Calculated properties

VN [P63/mmc], on the lattice of FeN by PBE => avg. NN distance r_NN 2.013 Å, mean distance between the vanadium site and the 6 closest atoms 2.013 Å
La2 O3 [P6/mmm, #191], +2% biaxial strain parallel to (0001), zero out-of-plane strain by PBEsol => avg. NN distance r_NN 2.466 Å, shortest O–X distance (X in the first shell) 2.466 Å, longest O bond length in the first coordination shell 2.466 Å